Within PBEsol on r2SCAN+rVV10 geometries, Y in place of Hf at the head-to-tail 90° domain wall on (011) in polar orthorhombic (Pca21) HfO2 (a twin that exchanges b and c, by the operation (a,c,b), charge -1, defect at (0.5, 0.5, 0) of the non-polar parent's cell, one defect per 74 Å² of wall, wall moving with oxygen staying in its cation tetrahedron) (remark: not checked against measurements) is found to have a DW migration barrier, defect-free, same wall area of 0.079 eV.
Within r2SCAN on r2SCAN+rVV10 geometries, a proton bound to O at the head-to-tail 90° domain wall on (011) in polar orthorhombic (Pca21) HfO2 (a twin that exchanges b and c, by the operation (a,c,b), charge +1, defect at (0.25, 0.75, 0.75) of the non-polar parent's cell, 3-fold O site, one defect per 74 Å² of wall, wall moving with oxygen staying in its cation tetrahedron) (remark: not checked against measurements) is found to have a DW migration barrier, defect-free, same wall area of 0.064 eV.
O-bound H⁺ at the 180° DW on (010) in o-Hf$_{0.5}$Zr$_{0.5}$O$_2$ (Pca2_1) (with the tetragonal pattern reversed and the polar layers in register, which is locally Pbca, cations ordered in planes that alternate along c, charge +1, defect at (0.25, 0.25, 0.25) of the non-polar parent's cell, 4-fold O site, one defect per 53 Å² of wall, wall moving with oxygen crossing the cation plane) was studied in HSE06 on r2SCAN+rVV10 geometries (remark: not checked against measurements), where its DW migration barrier, defect-free, same wall area equals 0.849 eV.
Within r2SCAN on r2SCAN+rVV10 geometries, Sn dopant on the Ti sublattice at the (100)-plane 180° domain wall in tetragonal BaTiO$_3$ (with a and b clamped to SrTiO3, charge 0, defect at (0.5, 0.5, 0.5) of the non-polar parent's cell, one defect per 65 Å² of wall, wall moving held flat) (remark: not checked against measurements) is found to have a DW migration barrier, defect-free, same wall area of 0.312 eV.
Within r2SCAN on r2SCAN+rVV10 geometries, La in place of Hf at the 180° domain wall on (100) in polar orthorhombic (Pca21) HfO2 (with the tetragonal pattern kept and the polar layers in register, charge -1, defect at (0.5, 0, 0.5) of the non-polar parent's cell, one defect per 51 Å² of wall, wall moving with oxygen staying in its cation tetrahedron) (remark: not checked against measurements; depends on the cell's width) is found to have a DW migration barrier, defect-free, same wall area of 0.321 eV.
Within HSE06 on r2SCAN+rVV10 geometries, 180° domain wall on (010) in ferroelectric orthorhombic Pca2_1 ZrO$_2$ with Ga substituted for Zr at the wall (with the tetragonal pattern reversed and the polar layers in register, which is locally Pbca, charge -1, defect at (0, 0, 0) of the non-polar parent's cell, one defect per 54 Å² of wall, wall moving with oxygen crossing the cation plane) (remark: not checked against measurements) is found to have a DW migration barrier, defect-free, same wall area of 0.768 eV.
Within r2SCAN on r2SCAN+rVV10 geometries, 180° domain wall on (010) in ferroelectric orthorhombic Pca2_1 ZrO$_2$ with N substituted for O at the wall (with the tetragonal pattern reversed and the polar layers in register, which is locally Pbca, charge -1, defect at (0.25, 0.75, 0.25) of the non-polar parent's cell, 3-fold O site, one defect per 54 Å² of wall, wall moving with oxygen crossing the cation plane) (remark: not checked against measurements) is found to have a DW migration barrier, defect-free, same wall area of 0.688 eV.
Within r2SCAN+rVV10, Al_Zn substitutional defect at the 180° DW on (11$\bar{2}$0) in wz-ZnO (the armchair inversion boundary, charge +1, one defect per 116 Å² of wall, wall moving held flat) (remark: not checked against measurements) is found to have a DW migration barrier, defect-free, same wall area of 0.975 eV.
180° domain wall on (010) in ferroelectric orthorhombic Pca2_1 HfO$_2$ with N substituted for O at the wall (with the tetragonal pattern reversed and the polar layers in register, which is locally Pbca, charge -1, defect at (0.25, 0.75, 0.25) of the non-polar parent's cell, 3-fold O site, one defect per 53 Å² of wall, wall moving with oxygen staying in its cation tetrahedron) was studied in PBEsol on r2SCAN+rVV10 geometries (remark: not checked against measurements), where its DW migration barrier, defect-free, same wall area equals 1.937 eV.
Ta dopant on the Ti sublattice at the (100)-plane 180° domain wall in tetragonal BaTiO$_3$ (with a and b clamped to SrTiO3, charge +1, defect at (0.5, 0.5, 0.5) of the non-polar parent's cell, one defect per 65 Å² of wall, wall moving held flat) was studied in r2SCAN+rVV10 (remark: not checked against measurements), where its DW migration barrier, defect-free, same wall area equals 0.296 eV.
Si_Hf–V_O pair at the 180° (010) DW in polar o-phase Hf$_{0.5}$Zr$_{0.5}$O$_2$ (Pca2_1) (with the tetragonal pattern reversed and the polar layers in register, which is locally Pbca, cations ordered in planes that alternate along c, charge 0, defect at (0, 0, 0) and (0.25, -0.25, 0.25) of the non-polar parent's cell, 3-fold O site, one defect per 53 Å² of wall, wall moving with oxygen crossing the cation plane) was studied in r2SCAN on r2SCAN+rVV10 geometries (remark: not checked against measurements), where its DW migration barrier, defect-free, same wall area equals 0.774 eV.
Within PBEsol on r2SCAN+rVV10 geometries, Si_Al substitutional defect at the 180° DW on (21$\bar{3}$0) in wz-AlN (an IDB* with a kink every 2½ cells, whose step moves those kinks, charge +1, one defect per 82 Å² of wall) (remark: not checked against measurements) is found to have a DW migration barrier, defect-free, same wall area of 0.940 eV.
Ge_Ga substitutional defect at the 180° DW on (10$\bar{1}$0) in wz-GaN (the zigzag inversion boundary IDB*, charge +1, one defect per 99 Å² of wall, wall moving held flat) was studied in PBEsol on r2SCAN+rVV10 geometries (remark: not checked against measurements), where its DW migration barrier, defect-free, same wall area equals 3.305 eV.
the V_Ga–O_N complex at the 180° (10$\bar{1}$0) domain wall in wurtzite GaN (the zigzag inversion boundary IDB*, charge -2, defect at (0.333, 0.667, 0) and (-0.333, 0.333, 0) of the non-polar parent's cell, one defect per 99 Å² of wall, wall moving held flat) was studied in r2SCAN+rVV10 (remark: not checked against measurements), where its DW migration barrier, defect-free, same wall area equals 3.439 eV.
Within r2SCAN on r2SCAN+rVV10 geometries, an O vacancy at the 180° domain wall on (100) in polar orthorhombic (Pca2₁) Hf$_{0.5}$Zr$_{0.5}$O$_2$ (with the tetragonal pattern reversed and the polar layers in register, cations ordered in planes that alternate along c, charge +2, defect at (0.25, 0.25, 0.25) of the non-polar parent's cell, 4-fold O site, one defect per 51 Å² of wall, wall moving with oxygen crossing the cation plane) (remark: not checked against measurements) is found to have a DW migration barrier, defect-free, same wall area of 0.105 eV.
Within HSE06 on r2SCAN+rVV10 geometries, a vacancy of N at the 180° domain wall on (10-10) in wurtzite AlN (the zigzag inversion boundary IDB*, at +2% biaxial strain across the polar axis, charge +1, one defect per 93 Å² of wall, wall moving held flat) (remark: not checked against measurements) is found to have a DW migration barrier, defect-free, same wall area of 2.491 eV.
Within r2SCAN+rVV10, a vacancy of Pb paired with a vacancy of O at the 180° domain wall on (100) in tetragonal PbTiO3 (with a and b clamped to SrTiO3, charge 0, defect at (0, 0, 0) and (-0.5, -0.5, 0) of the non-polar parent's cell, one defect per 65 Å² of wall, wall moving held flat) (remark: not checked against measurements) is found to have a DW migration barrier, defect-free, same wall area of 0.317 eV.
Within LDA on r2SCAN+rVV10 geometries, La_Zr–V_O pair at the 180° (100) DW in polar o-phase ZrO$_2$ (Pca2_1) (with the tetragonal pattern reversed and the polar layers in register, charge +1, defect at (0, 0, 0) and (0.25, -0.25, -0.25) of the non-polar parent's cell, 3-fold O site, one defect per 51 Å² of wall, wall moving with oxygen crossing the cation plane) (remark: not checked against measurements) is found to have a DW migration barrier, defect-free, same wall area of 0.103 eV.
Within PBEsol on r2SCAN+rVV10 geometries, Al in place of Hf paired with a vacancy of O at the 180° domain wall on (100) in polar orthorhombic (Pca21) HfO2 (with the tetragonal pattern reversed and the polar layers in register, charge +1, defect at (0, 0, 0) and (-0.25, -0.25, -0.25) of the non-polar parent's cell, 3-fold O site, one defect per 51 Å² of wall, wall moving with oxygen crossing the cation plane) (remark: not checked against measurements) is found to have a DW migration barrier, defect-free, same wall area of 0.103 eV.